Compound & Space group & System & Method & Hole effective mass mh* harmonically averaged over directions [m_0] \\
\hline
trigonal YHBrI & P-3m1, trigonal & two-dimensional crystal, layer count 3 & DFT-LDA & 0.940 \\
monoclinic AlGaTe2 (aluminum gallium telluride) & Cm, monoclinic & - & r²SCAN+rVV10 & 0.297 \\